Calculated properties

With LAK on r2SCAN geometries, we obtain for an O atom (bonded to 2 Ga and 1 Zn; 3.04 Å from the defect) at an O vacancy holding one H (charge -1; as H on metal; the missing O was bonded to 2 Ga and 1 Zn; nearest metals Ga at 1.4 Å, Ga at 2.0 Å, Zn at 2.0 Å, Ga at 3.3 Å and Ga at 3.5 Å) in a-GaZnO (Ga:Zn = 1:1) (remark: such values missed their lab check; a learned potential made the glass; metals trap two of the electrons; includes a lasting rearrangement of the glass) a nuclear quadrupole coupling constant C_Q of ¹⁷O of 5.12 MHz.